First-principles data

With PBEsol, we obtain for a Cu-on-In substitution (CuIn) in silver indium diselenide (space group R-3m, #166) (site fraction 1/7) an electronic density of states near the Fermi level (within about 0.4 eV) of 0.401 states/eV per atom.

With HSE06, we obtain for a Zn-on-Ag substitution (ZnAg) in Ag2Mo5 (space group I4/mmm, #139) (10% Zn substitution) (remark: doubtful: the cells may differ in a second way, such as a distortion that only some of them made, so their differences needn't come from the stated change) an electronic density of states near the Fermi level (within about 0.4 eV) of 0.525 states/eV per atom.

With HSE06, we obtain for neutral Sn on the Ti site (SnTi) (site 3 of 3) in Ga2SnTi5 (space group Fmmm, #69) (simulation box of 32 atoms) an electronic density of states near the Fermi level (within about 0.4 eV) of 0.754 states/eV per atom.

Calculations on a neutral vacancy on the Y sublattice (VY) in Mg3Pd4Y (space group P4/mmm, #123) (simulation box of 32 atoms) with r2SCAN yield an electronic density of states near the Fermi level (within about 0.4 eV) of 0.361 states/eV per atom.

Calculations on Ni8CrIn7 (space group I4/mmm) (close pair) with PBEsol yield an electronic density of states near the Fermi level (within about 0.4 eV) of 0.615 states/eV per atom, a DOS spin polarization near EF of 7.31 %, a cell spin magnetic moment of 7.656 μB and a largest local magnetic moment (spin contribution) of 2.867 μB.

Calculations on Mg6Bi2N (space group Fm-3m) with PBEsol (remark: doubtful) yield an electronic density of states near the Fermi level (within about 0.4 eV) of 0.335 states/eV per atom.

With r2SCAN+D3(BJ)-ATM+SOC, we obtain for a neutral vacancy on the Hf sublattice (VHf) in AgHf2Nb (space group P4/mmm, #123) (simulation box of 32 atoms) an electronic density of states near the Fermi level (within about 0.4 eV) of 0.968 states/eV per atom.

With PBEsol, we obtain for a neutral vacancy on the Ni sublattice (VNi) (next to 4 Fe, 4 Mn and 4 Ni) in Fe3MnNi4 (space group P2/m, #10) (simulation box of 32 atoms) an electronic density of states near the Fermi level (within about 0.4 eV) of 1.094 states/eV per atom, a DOS spin polarization near EF of 0.40 %, a cell spin magnetic moment of 47.72 μB and a largest local magnetic moment (spin contribution) of 2.558 μB.

Calculations on La2Ni3RuSi4 (space group P-4m2, #115) with r2SCAN yield an electronic density of states near the Fermi level (within about 0.4 eV) of 0.459 states/eV per atom.

Calculations on ordered Mg0.5Zn0.5F (space group R-3m, #166) with r2SCAN+SOC yield an electronic density of states near the Fermi level (within about 0.4 eV) of 0.129 states/eV per atom.

Calculations on neutral Ir on the Cr site (IrCr) in CrFeIr2 (space group Pmm2, #25) (simulation box of 32 atoms) with r2SCAN (remark: doubtful: the cells may be in different spin or electronic states, so their differences needn't come from the stated change) yield an electronic density of states near the Fermi level (within about 0.4 eV) of 0.715 states/eV per atom.

With MS1, we obtain for Ga2S5Se3Zr4 (space group Cm, #8) an electronic density of states near the Fermi level (within about 0.4 eV) of 0.315 states/eV per atom.

With HSE06, we obtain for Fe5Hf6Ni (space group Immm, #71) an electronic density of states near the Fermi level (within about 0.4 eV) of 0.392 states/eV per atom.

With vdW-DF3-opt2, we obtain for Ca8Y (space group I4/mmm, #139) an electronic density of states near the Fermi level (within about 0.4 eV) of 1.450 states/eV per atom.

With MS1, we obtain for Fe substituting for Ti in ZrTiSeTe3 (space group Pm) (25% Fe) an electronic density of states near the Fermi level (within about 0.4 eV) of 0.359 states/eV per atom, a DOS spin polarization near EF of 11.98 %, a cell spin magnetic moment of 2.583 μB and a largest local magnetic moment (spin contribution) of 2.716 μB.

With PBEsol, we obtain for a neutral vacancy on the Si sublattice (VSi) (site 3 of 4) in ordered W0.75Mo0.25Si2 (space group P4/mmm, #123) (simulation box of 48 atoms) an electronic density of states near the Fermi level (within about 0.4 eV) of 0.240 states/eV per atom.